First-principles data

Within r²SCAN, ThAsS(101) (P4/nmm, tetragonal) (7.2 Å thick layer) is found to have an average DOS within approximately ±0.2 eV of the Fermi level of 0.432 states/eV per atom.
Within PBEsol, a neutral Hf vacancy (next to 4 Ag, 2 Cu and 8 Hf) in Hf2AgCu (P4mm) (32-atom cell, from the pure elements) is found to have an energy of formation of 2.9 eV.
The point defect v(Ta)^{0} (next to 5 Si, 4 Ta and 6 Ti) in Ti5Ta5Si6 (Amm2, orthorhombic) (supercell size: 32 atoms, reference: pure elements) was studied in PET-OMat-S (machine-learned potential), where its energy of formation equals 3.2 eV.
TaRh2Ni (P4/mmm, tetragonal) was studied in HSE06, where its average DOS within approximately ±0.4 eV of the Fermi level equals 0.540 states/eV per atom.
Within HSE06, RhPt2Al3(110) (P4/mmm, tetragonal) (6.2 Å thick layer) (remark: doubtful: it includes the strain energy of another functional's geometry) is found to have a surface energy of 1.6 J/m^2.
Within HSE06, the point defect Mg(Cd) in CdHg2STe2 (Cm, monoclinic) (1 out of 6) is found to have a calculated maximum gap around the Fermi energy of 0.704 eV and a calculated HOMO-LUMO energy gap ΔEHL of 0.704 eV.
TmMn2Ge2(100) (I4/mmm, tetragonal) (3.9 Å thick layer) was studied in PBEsol, where its calculated band gap Eg equals 0.0 eV.
Within HSE06, Al2AsBi(110) (I-42d, tetragonal) (4.3 Å thick layer) is found to have an IP of 5.5 eV.
Within PBEsol, LaGaTeSe (Pm) is found to have a bulk modulus B0 of 57 GPa.
Within HSE06, the point defect Pb(Ti) in Ti2AlN MAX phase (1 out of 16) is found to have an average DOS within approximately ±0.4 eV of the Fermi level of 0.322 states/eV per atom.
aluminum vanadate(110) (Cmcm, orthorhombic) (13.6 Å thick layer) was studied in r2SCAN-L (remark: doubtful: it includes the strain energy of another functional's geometry), where its surface energy equals 1.5 J/m^2.
Within r2SCAN+D3(BJ), a neutral Al vacancy (site 4 of 5) in Pt2Cu4Al9 (R3) (30-atom cell, from the pure elements) is found to have an energy of formation of 1.4 eV.
Co2PtNi4(100) (Imm2, orthorhombic) (6.3 Å thick layer) was studied in BEEF-vdW, where its workfunction equals 4.7 eV.
SrCa2O3 (P-3m1) was studied in PBEsol, where its static k value equals 17.
Within BEEF-vdW, a (10-10)-oriented film of Ti2Rh3Cu (approx. thickness: 7 Å, orientation: {211} (parent cubic basis), substitution: Ag for outermost Cu) is found to have a workfunction of 4.3 eV.
CaRh2Si2(100) (I4/mmm, tetragonal) (4.0 Å thick layer) was studied in r²SCAN, where its workfunction equals 4.1 eV.
Within PBEsol, the (001) surface of EuPtGe (P213) (12.9 Å film) is found to have a magnetic moment of 2.3 μB per atom.
The (001) surface of La5RuTe4 (I4/m) (9.6 Å film) was studied in vdW-DF3-opt2 (remark: doubtful: it includes the strain energy of another functional's geometry), where its surface energy equals 0.6 J/m^2.
The point defect v(P)^{0} (next to 2 Al and 2 Ga) in InGa2Al2P5 (I-4m2, tetragonal) (supercell size: 30 atoms, reference: pure elements) was studied in r2SCAN+SOC (remark: doubtful: it includes the strain energy of another functional's geometry), where its energy of formation equals 4.3 eV.
Cd4HgS4Te(100) (Imm2, orthorhombic) (8.5 Å thick layer) was studied in vdW-DF-cx, where its E_vac − E_CBM equals 4.1 eV.
SrPtCuZn (R3m, rhombohedral) was studied in r²SCAN (remark: doubtful), where its average DOS within approximately ±0.4 eV of the Fermi level equals 0.342 states/eV per atom.
SnGe4Se2Te3(11-20) (R3m, rhombohedral) (4.1 Å thick layer) was studied in r²SCAN, where its surface energy equals 0.2 J/m^2.
Within r2SCAN+SOC, the point defect Zr(Hf) (site 1 of 2) in Hf2TiNbSi8 (Pm, monoclinic) (1 out of 4) (remark: doubtful: it includes the strain energy of another functional's geometry) is found to have a substitution energy of -0.3 eV.
Within PBEsol+D3, Hg2ZnSeTe2(010) (Cm, monoclinic) (8.8 Å thick layer) (remark: doubtful: it includes the strain energy of another functional's geometry) is found to have a surface energy of 0.4 J/m^2.